Cu3AlS4 (space group I-42m), uniaxially strained by +2.25% along [001] by PBEsol+DMFT -> largest lasting magnetic moment of any d shell in the paramagnetic regime 0.036 μB, instantaneous d-shell moment (maximum over sites) 0.486 μB, quasiparticle mass enhancement 1/Z 1.032
MoOBr2Cl2 (space group P1) by PBEsol+DMFT -> largest lasting magnetic moment of any d shell in the paramagnetic regime 0.000 μB, instantaneous d-shell moment (maximum over sites) 1.670 μB
Ta5TiCN5 (space group P3m1) by PBEsol+DMFT -> largest lasting magnetic moment of any d shell in the paramagnetic regime 0.242 μB, instantaneous d-shell moment (maximum over sites) 1.378 μB, quasiparticle mass enhancement 1/Z 1.130
Ti3IrGa5 (space group P-62m) by PBEsol+DMFT -> largest lasting magnetic moment of any d shell in the paramagnetic regime 0.196 μB, instantaneous d-shell moment (maximum over sites) 1.629 μB, quasiparticle mass enhancement 1/Z 1.199
TiAs2O6F2 (space group P-3) by PBEsol+DMFT -> largest lasting magnetic moment of any d shell in the paramagnetic regime 0.035 μB, instantaneous d-shell moment (maximum over sites) 1.163 μB
CoRu3Pd4Si4 (space group I-42m) by PBEsol+DMFT -> largest lasting magnetic moment of any d shell in the paramagnetic regime 0.617 μB, instantaneous d-shell moment (maximum over sites) 1.527 μB, quasiparticle mass enhancement 1/Z 1.407
Co2MnNiB2 (space group Fmm2), shear strain of +1.5% between the [001] and [100] directions by PBEsol+DMFT -> largest lasting magnetic moment of any d shell in the paramagnetic regime 2.611 μB, instantaneous d-shell moment (maximum over sites) 3.017 μB
TiMnTe4 (space group P-3m1) by PBEsol+DMFT -> largest lasting magnetic moment of any d shell in the paramagnetic regime 3.092 μB, instantaneous d-shell moment (maximum over sites) 3.326 μB
Sn2PdTeS4Se (space group P1) by PBEsol+DMFT -> largest lasting magnetic moment of any d shell in the paramagnetic regime 0.019 μB, instantaneous d-shell moment (maximum over sites) 0.951 μB
NbSi5C6 (space group P3m1) by PBEsol+DMFT -> largest lasting magnetic moment of any d shell in the paramagnetic regime 0.212 μB, instantaneous d-shell moment (maximum over sites) 1.641 μB, quasiparticle mass enhancement 1/Z 1.101
HfV2WN4 (space group Pmm2) by PBEsol+DMFT -> largest lasting magnetic moment of any d shell in the paramagnetic regime 0.350 μB, instantaneous d-shell moment (maximum over sites) 1.711 μB, quasiparticle mass enhancement 1/Z 1.357
CoPd2Al3 (space group P4/mmm) by PBEsol+DMFT -> largest lasting magnetic moment of any d shell in the paramagnetic regime 0.315 μB, instantaneous d-shell moment (maximum over sites) 1.351 μB, quasiparticle mass enhancement 1/Z 1.458
MgYFe4 (space group F-43m) by PBEsol+DMFT -> largest lasting magnetic moment of any d shell in the paramagnetic regime 1.719 μB, instantaneous d-shell moment (maximum over sites) 2.335 μB, quasiparticle mass enhancement 1/Z 4.000
Pd2Co3 (space group I4/mmm) by PBEsol+DMFT -> largest lasting magnetic moment of any d shell in the paramagnetic regime 1.334 μB, instantaneous d-shell moment (maximum over sites) 1.797 μB, quasiparticle mass enhancement 1/Z 3.355
B2 CoGa (space group Pm-3m), external pressure of 9 GPa by PBEsol+DMFT -> largest lasting magnetic moment of any d shell in the paramagnetic regime 0.189 μB, instantaneous d-shell moment (maximum over sites) 1.349 μB, quasiparticle mass enhancement 1/Z 1.440
Sc2CrN3 (space group C2/m) by PBEsol+DMFT -> largest lasting magnetic moment of any d shell in the paramagnetic regime 2.804 μB, instantaneous d-shell moment (maximum over sites) 3.037 μB
TiIr3 (space group P6_3/mmc) by PBEsol+DMFT -> largest lasting magnetic moment of any d shell in the paramagnetic regime 0.099 μB, instantaneous d-shell moment (maximum over sites) 1.571 μB, quasiparticle mass enhancement 1/Z 1.036
MoPt2-type VNi2 by PBEsol+DMFT -> largest lasting magnetic moment of any d shell in the paramagnetic regime 0.232 μB, instantaneous d-shell moment (maximum over sites) 1.900 μB, quasiparticle mass enhancement 1/Z 1.397
FePt2Ni (space group P4/mmm), uniaxially strained by -2.25% along [001] by PBEsol+DMFT -> largest lasting magnetic moment of any d shell in the paramagnetic regime 2.803 μB, instantaneous d-shell moment (maximum over sites) 2.969 μB
ScZrRu2 (space group I4/mmm) by PBEsol+DMFT -> largest lasting magnetic moment of any d shell in the paramagnetic regime 0.000 μB, instantaneous d-shell moment (maximum over sites) 1.444 μB, quasiparticle mass enhancement 1/Z 1.064
Sc3RhIn2 (space group P4/mmm) by PBEsol+DMFT -> largest lasting magnetic moment of any d shell in the paramagnetic regime 0.066 μB, instantaneous d-shell moment (maximum over sites) 1.203 μB, quasiparticle mass enhancement 1/Z 1.027
Y2FeNi (space group P4/mmm) by PBEsol+DMFT -> largest lasting magnetic moment of any d shell in the paramagnetic regime 1.801 μB, instantaneous d-shell moment (maximum over sites) 2.312 μB, quasiparticle mass enhancement 1/Z 3.133
LuNiSiN (space group P4/nmm) by PBEsol+DMFT -> largest lasting magnetic moment of any d shell in the paramagnetic regime 0.067 μB, instantaneous d-shell moment (maximum over sites) 0.973 μB, quasiparticle mass enhancement 1/Z 1.122
ScV2B6 (space group P6/mmm) by PBEsol+DMFT -> largest lasting magnetic moment of any d shell in the paramagnetic regime 0.147 μB, instantaneous d-shell moment (maximum over sites) 1.782 μB, quasiparticle mass enhancement 1/Z 1.192
Hf2TiN2 (space group R-3m) by PBEsol+DMFT -> largest lasting magnetic moment of any d shell in the paramagnetic regime 0.023 μB, instantaneous d-shell moment (maximum over sites) 1.406 μB, quasiparticle mass enhancement 1/Z 1.051
MnAu4 (space group C2/m) by PBEsol+DMFT (remark: not the ground state) -> largest lasting magnetic moment of any d shell in the paramagnetic regime 3.888 μB, instantaneous d-shell moment (maximum over sites) 3.975 μB
Sr2CuS3 (space group Immm), same cell size and shape as Ba2CuS3 by PBEsol+DMFT -> largest lasting magnetic moment of any d shell in the paramagnetic regime 0.029 μB, instantaneous d-shell moment (maximum over sites) 0.472 μB, quasiparticle mass enhancement 1/Z 1.015
L12-ordered Ni3Co by PBEsol+DMFT -> largest lasting magnetic moment of any d shell in the paramagnetic regime 1.412 μB, instantaneous d-shell moment (maximum over sites) 1.794 μB, quasiparticle mass enhancement 1/Z 3.170
Fe2Co3 (space group I4/mmm) by PBEsol+DMFT -> largest lasting magnetic moment of any d shell in the paramagnetic regime 2.236 μB, instantaneous d-shell moment (maximum over sites) 2.574 μB
CoAg7 (space group I4/mmm) by PBEsol+DMFT (remark: not the ground state) -> largest lasting magnetic moment of any d shell in the paramagnetic regime 1.895 μB, instantaneous d-shell moment (maximum over sites) 1.966 μB
TaRhCo (space group P6_3/mmc) by PBEsol+DMFT -> largest lasting magnetic moment of any d shell in the paramagnetic regime 0.236 μB, instantaneous d-shell moment (maximum over sites) 1.423 μB, quasiparticle mass enhancement 1/Z 1.277
TiNb2V (space group F-43m) by PBEsol+DMFT -> largest lasting magnetic moment of any d shell in the paramagnetic regime 0.930 μB, instantaneous d-shell moment (maximum over sites) 2.122 μB, quasiparticle mass enhancement 1/Z 1.443